DFT results

Within HSE06 ΔSCF on r2SCAN+rVV10 geometries, an N atom (in C6H20HfN3O3Zr; bonded to 2 C and Zr; one of 3 alike) of the adsorbed product of the step Hf-O-H* + Zr(NMe2)4 → Hf-O-Zr(NMe2)3* + HNMe2 (earlier: HfCl4 binds at O-H and loses Cl as HCl, then H2O replaces the grafted group's Cl with OH, releasing HCl (three times)) on silanol-terminated SiO₂ (α-cristobalite, (101) face) with 4.9 single ≡Si–OH sites per nm² (adsorption density 0.61 nm⁻²) (remark: not checked against measurements; the product may have lower forms) is found to have a N 1s binding energy shift with respect to N bound to 2 C and one Zr in gas-phase TDMAZr of 0.12 eV.
An N atom (in C8H24N4Ta; bonded to 2 C and Ta, and to Ru of the surface; N-C 1.46 to 1.47 Å, N-Ta 2.08 Å, N-surface Ru 2.25 Å) of reacted Ta(NMe2)5 (split into C8H24N4Ta (on Ru) and C2H6N (on Ru)) on clean Ru(0001) surface (adsorption density 0.99 nm⁻²) was studied in PBEsol ΔSCF on r2SCAN+rVV10 geometries (remark: not checked against measurements; other products may be lower), where its shift in nitrogen 1s binding energy from the mean value for inequivalent nitrogen atoms bonded to 2 C and Ta in gaseous pentakis(dimethylamino)tantalum, after addition of the adsorbate-free surface's work function equals 1.24 eV.
Within r2SCAN ΔSCF on r2SCAN+rVV10 geometries, an N atom (in Cl3H3MoN2; bonded to 2 H and N; accepting an H bond from N, donating an H bond to Cl) of the adsorbed product of the step N-MoCl4* + N2H4 → N-MoCl3(NHNH2)* + HCl (earlier: MoCl5 binds at N-H and loses Cl as HCl) on β-Si₃N₄(0001) surface with 6.0 NH₂ and 6.0 NH groups per nm² (adsorption density 0.67 nm⁻²) (remark: not checked against measurements; the product may have lower forms) is found to have a N 1s XPS chemical shift referenced to the N atom bonded to N and 2 H in the free N₂H₄ molecule of -2.66 eV, a N 1s BE shift due to initial-state effects (ref. N bound to 2 H and N in N₂H₄ vapour) of -0.58 eV and a final-state contribution to the N 1s core-level shift relative to N bonded to 2 H and N in gas-phase N₂H₄ of -2.08 eV.
Within PBEsol ΔSCF on r2SCAN+rVV10 geometries, an N atom (bonded to 2 C and Ta, and to Ru of the surface; one of 2 alike) of intact adsorbed Ta(NMe2)5 on pristine RuAl(110) (adsorption density 1.00 nm⁻²) (remark: not checked against measurements; at best metastable, as a reacted form is lower) is found to have a core-level N 1s binding-energy shift (relative to N bonded to 2 C and Ta in gaseous Ta(NMe2)5, 1.44, 1.45 and 2.03 Å from its heavy neighbours, after adding the adsorbate-free surface's work function) of 0.59 eV.
Within r2SCAN ΔSCF, a complex of a Si vacancy defect and O on the N site in sinoite (N₂OSi₂) (charge -1, atom: N with 1 N at 1.57 Å and 2 Si at 1.74 to 1.80 Å, 1.2 Å from the defect) (remark: such values missed their lab check) is found to have a N 1s core-level binding energy shift from the defect-free crystal of 0.03 eV, an initial-state contribution to the N 1s core-level shift relative to the perfect crystal of 0.38 eV and a final-state contribution to the N 1s core-level shift relative to the perfect crystal of -0.35 eV.
Within r2SCAN ΔSCF on r2SCAN+rVV10 geometries, an N atom (bonded to 2 C and Si) of intact adsorbed SiMe2(NMe2)2 on a-HfO₂ (6.7 OH/nm²) (adsorption density 0.84 nm⁻²) (remark: not checked against measurements; one small patch, and a learned potential made the glass) is found to have a N 1s BE shift referenced to N attached to 2 C and one Si in BDMADMS vapor of -0.41 eV, an initial-state term of the nitrogen 1s core-level shift (CLS), taking nitrogen bonded to 2 C and Si in an isolated (CH₃)₂Si[N(CH₃)₂]₂ molecule as zero of 0.48 eV and a N 1s final-state shift referenced to N bonded to 2 C and Si in the free Me2Si(NMe2)2 molecule of -0.89 eV.
An N atom (bonded to 3 Si at 1.73 to 1.86 Å; 3.0 Å from the defect's centre; 3.9 Å into the amorphous Si3N4 from the interface at the N face (000-1) of Al0.25Ga0.75N) at an N vacancy (charge +2; spin moment 1 μB; 1.8 Å into the amorphous Si3N4 from the interface at the N face (000-1) of Al0.25Ga0.75N) in a stack of Si₃N₄ on the polar planes of Al₀.₂₅Ga₀.₇₅N was studied in PBEsol ΔSCF on HSE06 geometries (remark: atoms' shifts narrowly missed their lab check; one small model of the interface; the mean of any spin-split line; includes this model's interface dipole), where its shift in the nitrogen 1s core-electron binding energy from its mean inside the pristine Al₀.₂₅Ga₀.₇₅N equals 1.14 eV.
An N atom (in C2H6N; bonded to 2 C, and to Ga of the surface) of the adsorbed product of the step Hf(NMe2)4 → Hf(NMe2)3* + NMe2* on pristine GaAs(110) (adsorption density 0.74 nm⁻²) was studied in HSE06 ΔSCF on r2SCAN+rVV10 geometries (remark: not checked against measurements; the product may have lower forms), where its ΔEB(N 1s) vs. N bonded to 2 C and 1 Hf in Hf(NMe2)4(g) equals -0.88 eV.
Within r2SCAN ΔSCF on r2SCAN+rVV10 geometries, an N atom (in C4H12NSi; bonded to 2 C and Si, and to Zr of the surface) of the adsorbed product of the step O-H* + SiH2(NEt2)2 → O-SiH2(NEt2)* + HNEt2 on hydroxylated monoclinic ZrO₂(-111) surface (4.5 bridging OH/nm²) (adsorption density 0.75 nm⁻²) (remark: not checked against measurements; the product may have lower forms) is found to have a core-level N 1s binding-energy shift (relative to N bonded to 2 C and Si in gaseous SiH2(NEt2)2) of 0.01 eV, an initial-state part of the N 1s shift (relative to N bonded to 2 C and Si in gaseous SiH2(NEt2)2) of 1.22 eV and a final-state (screening) part of the N 1s shift (relative to N bonded to 2 C and Si in gaseous SiH2(NEt2)2) of -1.21 eV.
A Sb-on-Ga substitution in hexagonal GaN (charge 0, atom: N with 4 Ga at 1.89 to 2.22 Å, 2.7 Å from the defect) was studied in HSE06 ΔSCF on r2SCAN geometries (remark: such values missed their lab check), where its N 1s core-level binding energy shift from the defect-free crystal equals -1.45 eV.
An N atom (in C6H18N3Si; bonded to 2 C and Si; N-C 1.45 Å, N-Si 1.72 Å) of reacted SiH(NMe2)3 (split into C6H18N3Si (on Si) and H (on Ni)) on bare Pnma-NiSi(010) (shortest cell edge along b) (adsorption density 0.89 nm⁻²) was studied in PBEsol ΔSCF on r2SCAN+rVV10 geometries (remark: not checked against measurements; the thin slab distorts; the surface is metastable, as it has a lower form; other products may be lower; the hole is probably overscreened in this small cell), where its N 1s core-level shift relative to N bonded to 2 C and Si in gas-phase SiH(NMe2)3, with the work function of the adsorbate-free surface added equals 0.14 eV.
Within r2SCAN ΔSCF on r2SCAN+rVV10 geometries, an N atom (bonded to O and Co, and to Si of the surface) of intact adsorbed Co(CO)3(NO) on p(2×2) asymmetric-dimer reconstruction of clean Si(100) (adsorption density 0.85 nm⁻²) (remark: not checked against measurements; less sure, as electrons probably drifted into a level that the hole pulls down) is found to have a N 1s core-level shift with respect to the N atom bound to O and Co in gaseous Co(CO)₃(NO) of -5.56 eV and a final-state (screening) part of the N 1s shift (relative to N bonded to O and Co in gaseous Co(CO)3(NO)) of -2.55 eV.